Simulation summary

compound; symmetry; method; result
PbPuF6; R-3m; r2SCAN+U; "occupation n_5f per Pu atom 4.6; plutonium 5f band centre (filled states only, valence band top at zero) -1.57 eV; occupation n_2p per F atom 5.5; fluorine 2p band centre (filled states only, valence band top at zero) -3.45 eV"
Rb₂Zn₃O₄; C2/c, no. 15; DFT (r2SCAN); "occupation n_4p per Rb atom 5.9; rubidium 4p band centre (filled states only, valence band top at zero) -10.44 eV; occupation n_3d per Zn atom 9.9; zinc 3d band centre (filled states only, valence band top at zero) -4.84 eV; occupation n_2p per O atom 5.4; oxygen 2p band centre (filled states only, valence band top at zero) -2.27 eV"
Pd₂Au₅In₄; P2/m, no. 10; DFT (r2SCAN); "occupation n_5p per In atom 2.3; EF-referenced center of mass of the occupied In 5p partial DOS -4.02 eV"
Mg₄In₂Ga; Cmcm, no. 63; DFT (r2SCAN); "occupation n_5s per In atom 1.5; EF-referenced center of mass of the occupied In 5s partial DOS -5.55 eV; occupation n_5p per In atom 3.0; EF-referenced center of mass of the occupied In 5p partial DOS -2.83 eV; occupation n_4s per Ga atom 1.7; EF-referenced center of mass of the occupied Ga 4s partial DOS -5.98 eV"
Sc5Sb2As2; Cmce; DFT (r2SCAN); "occupation n_3d per Sc atom 1.9; EF-referenced center of mass of the occupied Sc 3d partial DOS -2.33 eV; occupation n_5s per Sb atom 1.6; EF-referenced center of mass of the occupied Sb 5s partial DOS -9.92 eV; occupation n_5p per Sb atom 4.0; EF-referenced center of mass of the occupied Sb 5p partial DOS -3.06 eV"
RbAgRuBr₆; C2, no. 5; r2SCAN+rVV10; "occupation n_4p per Rb atom 6.0; rubidium 4p band centre (filled states only, valence band top at zero) -10.19 eV; occupation n_4d per Ag atom 9.9; silver 4d band centre (filled states only, valence band top at zero) -2.30 eV; occupation n_4d per Ru atom 6.5; ruthenium 4d band centre (filled states only, valence band top at zero) -3.11 eV"
La2AuAs2O; C2/m; DFT (r2SCAN); "occupation n_4s per As atom 1.6; arsenic 4s band centre (filled states only, valence band top at zero) -11.28 eV; occupation n_4p per As atom 3.7; arsenic 4p band centre (filled states only, valence band top at zero) -3.12 eV; occupation n_2p per O atom 4.7; oxygen 2p band centre (filled states only, valence band top at zero) -4.46 eV"
NiRh₂; P4/nmm, no. 129; DFT (r2SCAN); "occupation n_3d per Ni atom 8.7; EF-referenced center of mass of the occupied Ni 3d partial DOS -2.28 eV; occupation n_4d per Rh atom 8.2; EF-referenced center of mass of the occupied Rh 4d partial DOS -3.13 eV"
FrTlO; C2/m; r2SCAN+rVV10; "occupation n_6s per Tl atom 1.6; thallium 6s band centre (filled states only, valence band top at zero) -4.27 eV; occupation n_6p per Tl atom 1.1; thallium 6p band centre (filled states only, valence band top at zero) -2.06 eV; occupation n_2p per O atom 5.0; oxygen 2p band centre (filled states only, valence band top at zero) -1.73 eV"
MnMoF₆; P1̄, no. 2; r2SCAN+U; "occupation n_3d per Mn atom 5.1; manganese 3d band centre (filled states only, valence band top at zero) -1.70 eV; occupation n_4d per Mo atom 3.4; molybdenum 4d band centre (filled states only, valence band top at zero) -3.92 eV; occupation n_2p per F atom 5.6; fluorine 2p band centre (filled states only, valence band top at zero) -4.51 eV"
Ba₂HfZrO₆; Fm3̄m, no. 225; DFT (r2SCAN); "occupation n_2p per O atom 5.1; oxygen 2p band centre (filled states only, valence band top at zero) -1.69 eV"
Hf₂NiAs; P2₁/m, no. 11; DFT (r2SCAN); "occupation n_4p per As atom 3.8; EF-referenced center of mass of the occupied As 4p partial DOS -4.52 eV"
Y₆Sn₂SbTe₃; C2/m, no. 12; r2SCAN+rVV10; "occupation n_5p per Te atom 4.6; EF-referenced center of mass of the occupied Te 5p partial DOS -4.08 eV"
Cu2PdTe2Se; C2/m; DFT (r2SCAN); "occupation n_3d per Cu atom 9.7; EF-referenced center of mass of the occupied Cu 3d partial DOS -2.76 eV; occupation n_4d per Pd atom 9.1; EF-referenced center of mass of the occupied Pd 4d partial DOS -3.24 eV; occupation n_5s per Te atom 1.9; EF-referenced center of mass of the occupied Te 5s partial DOS -11.58 eV"
CuGa; C2/m, no. 12; DFT (r2SCAN); "occupation n_3d per Cu atom 9.7; EF-referenced center of mass of the occupied Cu 3d partial DOS -3.96 eV; occupation n_4s per Ga atom 1.2; EF-referenced center of mass of the occupied Ga 4s partial DOS -6.89 eV; occupation n_4p per Ga atom 2.4; EF-referenced center of mass of the occupied Ga 4p partial DOS -4.22 eV"
Rh₃AgZn₄; P4/mmm, no. 123; DFT (r2SCAN); "occupation n_4d per Rh atom 8.8; EF-referenced center of mass of the occupied Rh 4d partial DOS -2.01 eV; occupation n_4d per Ag atom 9.8; EF-referenced center of mass of the occupied Ag 4d partial DOS -5.37 eV; occupation n_3d per Zn atom 10; EF-referenced center of mass of the occupied Zn 3d partial DOS -7.06 eV"